- BaNi2Ir (R3m, no. 160): r²SCAN permittivity at 633 nm (ε1) -3.7, permittivity at 633 nm (ε2) 16
- CaRu2GaC (Cmcm, no. 63): r²SCAN permittivity at 633 nm (ε1) -3.8, permittivity at 633 nm (ε2) 18
- Zn13Al16 (I-43m, no. 217): r²SCAN permittivity at 633 nm (ε1) -54, permittivity at 633 nm (ε2) 27
- BaSr3Pt (I4mm, no. 107): r²SCAN+rVV10 permittivity at 633 nm (ε1) -5.8, permittivity at 633 nm (ε2) 8.3
- Hf2NbC3 (P-3m1, no. 164): r²SCAN permittivity at 633 nm (ε1) 6.5, permittivity at 633 nm (ε2) 7.6
- Rh2Pd (P-3m1): r²SCAN permittivity at 633 nm (ε1) -32, permittivity at 633 nm (ε2) 27
- Cu8Ge2Si (Immm, no. 71): r²SCAN permittivity at 633 nm (ε1) -4.5, permittivity at 633 nm (ε2) 8.1
- LaAu2Zn4 (Cmmm): r²SCAN permittivity at 633 nm (ε1) -6.7, permittivity at 633 nm (ε2) 20
- Sc3Mg4Al (Immm, no. 71): r²SCAN permittivity at 633 nm (ε1) -12, permittivity at 633 nm (ε2) 21
- La2Rh3PdGa4 (P-4m2): r²SCAN permittivity at 633 nm (ε1) 0.11, permittivity at 633 nm (ε2) 17
- SrPt4ZnSb (R-3, no. 148): r²SCAN permittivity at 633 nm (ε1) 0.99, permittivity at 633 nm (ε2) 27
- Ce2NbReN6 (P21/c, no. 14): r²SCAN permittivity at 633 nm (ε1) 8.7, permittivity at 633 nm (ε2) 14
- PdAu2Bi4 (R-3m, no. 166): r²SCAN+rVV10 permittivity at 633 nm (ε1) -14, permittivity at 633 nm (ε2) 21
- HfNb2C2 (Immm): r²SCAN permittivity at 633 nm (ε1) 4.9, permittivity at 633 nm (ε2) 17
- Hf6Al7 (R-3m, no. 166): r²SCAN permittivity at 633 nm (ε1) -2.6, permittivity at 633 nm (ε2) 28
- PdPtAg (P3m1, no. 156): r²SCAN permittivity at 633 nm (ε1) -13, permittivity at 633 nm (ε2) 16